Q: What does SevenNet-0 (machine-learned potential) give for nickel substituting for iridium (Ni_Ir) (site 1 of 2) in Y2Ir4RhB4 (Fmmm) (substituted fraction x = 1/12)?
A: The substitution energy is 0.23 eV.

Q: What does GGA-PBEsol give for the (11-20) surface of Bi2SbTe (R-3m) (film thickness 11.5 Å)?
A: The mean distance to the nearest neighbour is 3.022 Å, the distance between the film's outermost nuclei is 9.279 Å and the shortest distance between two atoms is 2.939 Å.

Task: estimate the HSE12s result for the (100) surface of PtAl3 (Pnma) (film thickness 3.4 Å).
Answer: work function 4.63 eV

Task: estimate the rMS-RPBEl result for the (11-20) surface of AuSn2Bi (R-3m) (film thickness 8.5 Å).
Answer: work function 4.12 eV

Task: estimate the r2SCAN+D4 result for silicon substituting for phosphorus (Si_P) (next to 2 Ga and 2 In) in In2GaAlP4 (Amm2) (substituted fraction x = 1/24).
Answer: substitution energy 2.04 eV

Task: estimate the MS1 result for phosphorus substituting for carbon (P_C) (site 4 of 6) in Nb2W3MoC6 (Pmm2) (with 8.33% phosphorus).
Answer: density of states within about 0.4 eV of the Fermi level 0.404 states/eV per atom

Task: estimate the GGA-PBEsol result for LaScVAsO8 (I-4m2).
Answer: formation energy -2.61 eV per atom

Task: estimate the EAM (force field) result for CoCu3 (P-6m2) (remark: without LO-TO splitting).
Answer: highest zone-center phonon frequency 278 cm⁻¹

Q: What does MACE-MPA-0 (machine-learned potential) give for calcium ruthenium trioxide (P6_322)?
A: The formation energy is -1.95 eV per atom.

Task: estimate the r2SCAN+D3(BJ) result for the (100) surface of SrAuP (I41md) (8.5 Å film).
Answer: work function 3.27 eV

Task: estimate the r²SCAN result for Zn2HfO4 (Pbam).
Answer: hole mass (harmonic mean over directions) 1.392 m_e and median energy of the optical transitions 9.227 eV

Q: What does LDA give for HfZrW4 (F-43m)?
A: The calculated band gap is 0.00 eV.